Compound  Space group  System  Method  Remark  Result
O/Mo(110) (2×1), 0.5 ML in threefold hollow sites  -  band of the antisymmetric N-H stretch of NH2 bonded to Mo and N (one mode per cell) at the reacting site after the step N2H4 → NHNH2* + H* (N2H4 dissociates at a bond to H), A_cell = 1.1 nm²  rev-vdW-DF2  not checked against measurements; the product may have lower forms  infrared intensity per cell for polarization perpendicular to the surface 0.2 km/mol
Ge-I  -  P_Ge–Sb_Ge complex, net spin moment: 1 μB for charge +1, 0 μB for charge 0  HISS  one charge is never the lowest (negative U); it has rearranged away from the named sites; the pair isn't bound at some charges; this method missed its lab check  trap level Et − Ev (+1/0) 0.54 eV; trap depth Ec − Et (+1/0) 0.53 eV
substrate-free HfO₂ film 6 cation layers thick, cut parallel to the (001) plane of the monoclinic P21/c crystal  -  2×1 cell, bare, 1 Ti_Hf per 53 Å² cell, dopants in the outermost cation layer  r2SCAN+rVV10  this method missed its lab check; includes a lasting rearrangement of the host  segregation energy relative to the slab center (negative = favorable) -0.856 eV per Ti
β-Si3N4  P63/m  Sb on Si's site, charge -1, Sb relaxed off the site, like an interstitial beside a vacancy  HSE06 (partly with r2SCAN force constants) + T-matrix  not checked against measurements; the defect's scattering is probably a little low; a charged defect's resonance can depend on the cell's size; this method makes the pure crystal's conductivity far too high  lowest resonance frequency in phonon scattering from the phase shifts, including broad resonances 3.3 THz
0/−1 couple [Cu(HO₂)(H₂O₂)(O₂)(H₂O)]/[Cu(HO₂)₃(H₂O)]⁻ in water  -  ligand, in any protonation state: peroxide  r2SCAN-D4/SMD//B3LYP-D4 with no outer waters and a literature proton hydration energy  the same calculation in ωB97M-V/SMD missed its lab check; the method's mean absolute error on like measurements is 0.26 V; a ligand is largely a radical, so the oxidation state is only formal  standard electrode potential vs SHE 0.27 V
the reaction Al(MeCp)(CH3)2* → Al(MeCp)(CH3)* + CH3* on Al-terminated D023-ZrAl3(110)  -  -  harmonic transition-state theory on r2SCAN+rVV10//rev-vdW-DF2  the same calculation in rev-vdW-DF2 missed its lab check on barriers; no saddle was found on the path  log10(k1/s⁻¹), forward step, T = 200 °C 13.0; log10(k1/s⁻¹), forward step, T = 300 °C 13.1; log10(k1/s⁻¹), forward step, T = 400 °C 13.1; log10(k_rev/s⁻¹) at 300 °C, per site at unit coverages 11.6; log10 γ at 300 °C, γ = reaction probability per gas-surface collision 0.0
hydroxyl-covered (0001) face of alpha-Al₂O₃ bearing 15.3 bridged OH groups per square nanometre  -  O atom (in C4H10AlO3; bonded to 2 O) of the adsorbed product of the step O-AlEt2* + O3 → O-AlEt(CH2CH2-OOOH)* (earlier: AlEt3 monomer binds at O-H and loses Et as C2H6), areal coverage of 0.73 per square nanometer  r2SCAN on r2SCAN+rVV10 geometries  the product may have lower forms  Bader effective charge of oxygen in the ground state -0.05 e
acetylacetonate ligand loss from AlH₂(acac)* on Al-terminated Ni₂Al₃(101̄1), leaving AlH₂* and acac* on the surface  -  acac: acetylacetonate  optB88-vdW//rev-vdW-DF2  the same calculation in rev-vdW-DF2 missed its lab check; the saddle has no imaginary mode on a rigid slab; the barrier may be far too high, as the path may not begin at the reactant's lowest pose  TS energy vs. gas-phase reactant -2.28 eV
silylation channel of the gas-phase IrCl(CO)₃ + SiHCl₃ reaction leading to Ir(SiCl₃)(CO)₃ + HCl  -  -  ωB97M-V//ωB97X-D3(BJ)  -  Eckart tunneling coefficient of the highest-lying transition state at 100 °C 1.3; Eckart tunneling coefficient of the highest-lying transition state at 200 °C 1.2; Eckart tunneling coefficient of the highest-lying transition state at 300 °C 1.1; Eckart tunneling coefficient of the highest-lying transition state at 400 °C 1.1
alpha-cristobalite SiO₂ (101) surface carrying 4.9 × 10¹⁴ single silanols/cm²  -  band of the rock of CH3 bonded to N (the 2nd highest in wavenumber of 3 such; 3 modes per cell) at the reacting site after the step B-O-H* + Hf(NMe2)4 → B-O-Hf(NMe2)3* + HNMe2 (earlier: BCl3 binds at O-H and loses Cl as HCl, then H2O replaces the grafted group's Cl with OH, releasing HCl (twice)), A_cell = 1.6 nm²  r2SCAN+rVV10  not checked against measurements; the product may have lower forms  infrared intensity per cell for polarization perpendicular to the surface 1.9 km/mol
a-GaZnO (Ga:Zn = 1:5)  -  Zn atom (bonded to 4 O; 3.62 Å from the defect) at an O vacancy holding two H (charge +2; as one H on metal and a hydroxyl; the missing O was bonded to 4 Zn; nearest metals Zn at 1.9 Å, Zn at 1.9 Å, Zn at 2.3 Å, Zn at 2.9 Å and Zn at 3.1 Å)  r²SCAN  not checked against measurements; a learned potential made the glass; without the cell's charged background, about 0.2 eV higher per unit of positive charge; with the core hole its sign may differ  ΔEB(Zn 1s, initial state) with respect to the pristine-film Zn average -0.02 eV; initial-state Zn 1s core-level binding energy shift relative to the same atom in the defect-free structure -0.05 eV
wurtzite GaN  -  In_Ga–V_N complex, charge 0, spin 1/2, about Cs symmetry, nucleus: Ga with 3 N at 1.95 Å, with the most spin  PBEsol on HSE06 geometries  the isotropic part lacks core polarization  gallium-69 contact hyperfine constant 1076 MHz; ⁶⁹Ga anisotropic hyperfine parameter b (A∥ = a + 2b) 46.4 MHz
hydrogenated amorphous silicon carbonitride (a-SiCN:H, 21 at.% H, Si₄₆N₃₂C₂₆H₂₈ cell)  -  reaction Si-C + H2 → Si-H + H-C of one molecule with one Si-C bond, one typical bond, r = 1.91 Å, θ(Si–C–X) = 97°/112°/127°, nearest neighbors of attacked Si: 2 N and 2 C, of leaving C: 1 H and 3 Si  PBE0-D3(BJ) on r2SCAN+rVV10 geometries  the glass is a bond-switching model; this glass's gap and easiest reactions may be those of defects  calculated Γ-point band gap of the cell before the molecule is introduced 4.65 eV; calculated zone-center band gap of the supercell with the intact molecule next to the reaction site 4.64 eV; calculated transition-state band gap at Γ 4.46 eV; calculated cell bandgap at the Γ point after the reaction 4.48 eV
fluorine interstitial (F_i) in amorphous In-Zn oxide with In:Zn = 1:5  -  site-averaged value  HISS  a learned potential made the glass; not checked against measurements; a lower hop is often missed; one hop doesn't show how mobile it is  lowest single-hop migration barrier of F, charge -1 1.05 eV
HfO₂(1̄11) (monoclinic, clean surface)  -  N atom (bonded to 2 C and Zr; one of 2 alike) of intact adsorbed Zr(NMe2)4, areal coverage of 0.76 per square nanometer  r2SCAN ΔSCF on r2SCAN+rVV10 geometries  its lab check passed, but had no case like this  BE(N 1s) relative to E_vac of the surface prior to adsorption (single-line experimental calibration) 402.43 eV
single Cs atom on Te-deficient freestanding monolayer 1H-MoTe₂, one Te atom removed from the top surface  -  as adsorbed, incident from above, supercell with 62 atoms in the sheet  HSE06+rVV10 on r2SCAN+rVV10 geometries  -  energy of the highest occupied state referenced to the atom-side vacuum level -4.51 eV; LUMO energy relative to the vacuum level on the atom's side -3.30 eV